Computed values

At the HSE06-D3//r²SCAN+rVV10 level, SiH2(NEt2)2 adsorbed on Si0.5Ge0.5(100)-(2×1), with one Cl on each dimer atom (coverage 0.41 per nm², intact) (remark: not checked against measurements; one random arrangement of the alloy) shows an adsorption energy (negative if bound) of -0.57 eV.

At the DD-r²SCAN level, the V_O-Sn_Ga complex in ZnGaInO4 (P2/m, #10) (with its cations ordered, on the O site with 1 Ga + 3 In neighbours at a mean 2.15 Å, net spin 0 μB at charge +3 and 1 μB at charge +2, in a metastable form at charge +2) (remark: one charge is never the lowest (negative U); the pair isn't bound at some charges; such values missed their lab check) shows a relaxation energy (charge +3, from the geometry of charge +2) of 1.59 eV.

According to r²SCAN+rVV10, one W atom on free-standing monolayer h-BN with a six-atom hole (one ring) (where it lands, in a periodic sheet of 66 atoms) has a highest filled level relative to the vacuum (on the atom's side) of -4.77 eV and a lowest empty level relative to the vacuum (on the atom's side) of -3.71 eV.

According to harmonic transition-state theory on r²SCAN+rVV10//rev-vdW-DF2, N2H4* → NH2NH* + H* on Mo(110) already carrying 12.5 × 10¹⁴ NH/cm² (1.12 nm² cell) (remark: the same calculation in rev-vdW-DF2 missed its lab check on clean surfaces' barriers; the barrier may be too high, as the path starts above the reactants' lowest state; any barrier to entering the layer is left out) has a log10 of the reaction probability per collision from the gas (300 °C, if the layer doesn't block it) of -5.2.

According to HSE06-D3(BJ)//r²SCAN+rVV10 with a CCSD(T) cluster correction, the reaction Si-H* + AlMe2(OiPr) → Si-Me* + AlHMe(OiPr) (ligand's swap with surface hydrogen) on Si(100)-(2×1), with one H on each dimer atom (1.18 nm² cell) (remark: not checked against measurements) has an activation barrier (from the adsorbed state) of 1.19 eV, a transition-state energy (relative to the separated reactants) of 0.58 eV, a reverse barrier (from the adsorbed products) of 0.99 eV and an overall barrier (largest rise from any state to a later one, desorption included) of 1.19 eV.

At the r2SCAN level, Co_i in CDO (SiCOH), CH3/Si = 2/3 (mean over cells' lowest sites) (remark: not checked against measurements; the glass is a bond-switching model) shows a transition level above valence band (+2/+1) of 1.39 eV, a transition level above valence band (+1/0) of 3.81 eV and a transition level above valence band (0/-1) of 4.80 eV.

According to ωB97M-V/C-PCM//B3LYP-D4, the Si–Si cleavage step in silicon wet etching by aqueous HF2⁻ with NH4⁺ (cluster model Si(SiH3)2(OH)-SiH3) (3 further explicit waters, etchant at 1 mol/L, its parts already together, associative path) (remark: this method missed its lab check; the change with temperature is unreliable) has a log10 of the Eyring rate per bond in s⁻¹ (80 °C, 1 mol/L of preassociated etchant) of -1.7.

According to PBEsol on rescaled r²SCAN geometries, a free-standing 0.47 nm diameter [100] nanowire of Au (Fm-3m) (4 atoms per repeat) has a density of states at the Fermi level of 0.657 states/(eV atom).

At the ωB97X-D3(BJ) level, gaseous SiF3(acac)⁺ (doublet, rearranged, cation of: (acetylacetonato)trifluorosilane) shows a Hirshfeld charge on the Si atom of 0.73 e, a Hirshfeld charge on each F atom of -0.15 e, a Hirshfeld spin population on the Si atom of 0.01 and a Hirshfeld spin population on each F atom of 0.00.

At the optB88-vdW//rev-vdW-DF2 level, N2O adsorbed on Ru(0001) precovered with 1.3 hfac per nm² (1.59 nm² cell, hfac: hexafluoroacetylacetonate) (remark: the same calculation in rev-vdW-DF2 missed its lab check on clean surfaces; an adsorbed state may be short-lived; the clean surface's cell may differ in width) shows a change in adsorption energy from the clean surface (positive if weaker) of 0.04 eV.

According to r²SCAN+rVV10, Ruddlesden-Popper Sr5Ti4O13 ((001) film at +0.5% biaxial strain, space group Ccc2, the ideal Ruddlesden-Popper cell's axes a ≤ b) (remark: this method missed its lab check; functionals disagree on whether it's polar; the cell is polar, so this may be a frozen ferroelectric's response; its symmetry isn't settled; r2SCAN+rVV10 missed a lab check of how strain shifts anatase's soft mode) has a soft-mode frequency along a of 43 cm-1, a soft-mode frequency along b of 43 cm-1, a soft-mode frequency along c of 172 cm-1, a soft-mode share of the ionic permittivity along a of 0.54, a soft-mode share of the ionic permittivity along b of 0.54 and a soft-mode share of the ionic permittivity along c of 0.12.

According to r2SCAN, the Cl_O defect in a-In-Ga-Zn-O with a cation ratio of In:Ga:Zn = 2:1:2 (at an O site originally bonded to Zn at 2.01 Å, In at 2.08 Å, In at 2.19 Å, In at 2.24 Å) (remark: a learned potential made the glass; not checked against measurements; one site in one model) has a reaction energy of filling the O vacancy (negative if favourable) (from ½Cl2, charge 0 when empty and +1 when filled, Fermi level at the conduction band minimum) of -1.92 eV and a reaction energy of filling the O vacancy (negative if favourable) (from ½Cl2, charge +2 when empty and +1 when filled, Fermi level at the conduction band minimum) of -2.75 eV.

At the PBE0-D3(BJ)/SMD//B3LYP-D4 level, the aqueous cleavage of the As-O bond of As(OH)2-OAs(OH)2 (a cluster model of the native oxide of a III-V compound of As) by acid hydrolysis with H3O⁺ (3 further explicit waters, etchant at 1 mol/L, associative path) (remark: this method missed its lab check; the change with temperature is unreliable; probably too high, as the hydronium must stay beside the bond) shows a log10 of the Eyring rate per bond in s⁻¹ (80 °C, 1 mol/L of etchant) of 2.6 and a log10 of the Eyring rate per bond in s⁻¹ (160 °C, 1 mol/L of etchant) of 2.9.

At the r²SCAN-D4/SMD//B3LYP-D4 level, the cleavage of the Sc–O bond by aqueous HF2⁻ in the Sc(OH)2(H2O)-OSc(OH)2(H2O) cluster model of Sc2O3 (3 further explicit waters, etchant at 1 mol/L, a path on which the metal first binds the new group) (remark: this method missed its lab check; includes the metal's uptake of water; the metal may hold too few waters; forms with a further bridge, which can be much lower, were left out) shows a Gibbs energy of the reactant complex relative to the separated reactants (25 °C) of -57.0 kJ/mol, a Gibbs energy of the first transition state relative to the separated reactants (Sc-F forms, 25 °C) of -30.5 kJ/mol, a Gibbs energy of the first intermediate relative to the separated reactants (with the bond whole and a new group other than water on the metal, 25 °C) of -112.4 kJ/mol, a Gibbs energy of the second transition state relative to the separated reactants (Sc-F forms, 25 °C) of -76.7 kJ/mol, a Gibbs energy of the second intermediate relative to the separated reactants (with the bond whole and a new group other than water on the metal, 25 °C) of -137.3 kJ/mol and a Gibbs energy of the third transition state relative to the separated reactants (2 H transfers, 25 °C) of -110.1 kJ/mol.

According to r²SCAN+rVV10, an isolated slab with 6 metal-atom layers built from bulk P42/nmc ZrO2 in the (001) orientation (indexed on a 3.6 × 3.6 × 5.2 Å cell, 2×1 cell, bare) (remark: not checked against measurements) has a surface energy (mean of both faces) of 1.65 J/m2, an energy relative to the bulk monoclinic (P21/c) phase of 503.9 meV per cation, an energy of the crystal that it was cut from relative to the bulk monoclinic (P21/c) phase of 60.9 meV per cation and a magnitude of the difference between its faces' vacuum levels of 0.00 eV.

According to ωB97M-V//ωB97X-D3(BJ), gaseous MoCl(PMe3)2⁻ (triplet, anion of: chlorobis(trimethylphosphine)molybdenum) (remark: the singlet is spin-contaminated, so the true gap is probably about twice this) has an electronic energy of the singlet relative to the triplet of 0.23 eV.

According to ωB97M-V//ωB97X-D3(BJ), the reactant complex of the gas-phase oxidative addition CoCp(CO) + CH3CH2I → Co(C2H5)CpI(CO) (triplet) (remark: not checked against measurements) has an enthalpy at 298 K relative to the separated reactants of -30.9 kJ/mol.

According to scalar-relativistic r²SCAN, an isolated pair of neutral Mn and Ag atoms (lowest electronic state found, spin-unrestricted) has a net number of unpaired spins (0.6 Å apart) of 2, a net number of unpaired spins (0.7 Å apart) of 2, a net number of unpaired spins (0.8 Å apart) of 2, a net number of unpaired spins (0.9 Å apart) of 2, a net number of unpaired spins (1 Å apart) of 2 and a net number of unpaired spins (1.1 Å apart) of 2.

According to HSE06 on r²SCAN geometries, an In atom (bonded to 5 O; to 6 O without the defect; 2.02 Å from the defect) at an O vacancy (charge +2; the missing O was bonded to 2 In and 1 Zn; nearest metals In at 2.0 Å, In at 2.1 Å, Zn at 2.8 Å, Zn at 3.3 Å and Zn at 3.5 Å) in amorphous indium zinc oxide with an atomic In:Zn ratio of 1:1 (remark: such values missed their lab check, which had only other elements; a learned potential made the glass) has a quadrupole coupling C_Q of ¹¹⁵In of -181 MHz.

According to r²SCAN on r²SCAN+rVV10 geometries, the reaction Si-N + H2 → Si-H + H-N of one molecule with one Si-N bond in Si3N4 glass (mean over 3 typical bonds) (remark: barely checked against measurements; a learned potential made the glass; probably about 0.2 eV too low, to judge by coupled cluster on molecules; many such bonds gave no path; at some sites the attacked bond doesn't fully break) has a transition-state energy (relative to the free gas and the empty glass) of 2.46 eV and an activation barrier (from the molecule's lowest state beside the bond) of 1.37 eV.

According to r2SCAN, Mn at the fcc Cu Σ7 (321)[-111] symmetric tilt GB (substituting for Cu 3.0 Å from the boundary plane, one solute atom per 0.96 nm²) (remark: this method missed its lab check) has a segregation energy from a substitutional site in bulk Cu (negative if bound) of -0.08 eV.

At the PBEsol on HSE06 geometries level, a Fe_Hf center in baddeleyite-type HfO2 (charge +2, spin 3, about C1 symmetry, nucleus: O with 1 Fe at 1.95 Å and 3 Hf at 2.24 to 2.64 Å, 1.95 Å from the atom with the most spin) (remark: a lower, rearranged state exists; not a gapped ground state in this method) shows an isotropic ¹⁷O hyperfine coupling a of -4.79 MHz, an axial ¹⁷O hyperfine coupling b (A∥ = a + 2b) of -2.97 MHz, a quadrupole coupling eQVzz/h of ¹⁷O of -2.59 MHz and a net spin on the atom (in its Voronoi cell) of 0.193 electrons.

At the HSE06 level, an N-Si2Ga dangling bond near the polar GaN/Si3N4 interfaces (1.3 Å into the amorphous Si3N4 from interface 1, the Ga face, (0001), of GaN against Si3N4, total charge +1, reaction: N-H + H on an anion → bare N + H2) (remark: one path at one site in one model; the bonds that change differ from those named; the end is hardly a minimum; more than one step, with one saddle converged; a lower spin state wasn't relaxed; no saddle lies above both ends; not checked against measurements) shows a reverse barrier of 0.00 eV.

According to RPBE//rev-vdW-DF2, the reaction Al(CH3)* + H* → Al* + CH4* on Al-terminated θ-CuAl2(001) (remark: a lower minimum lies just before the saddle) has an activation barrier from the separately adsorbed reactants of 1.43 eV.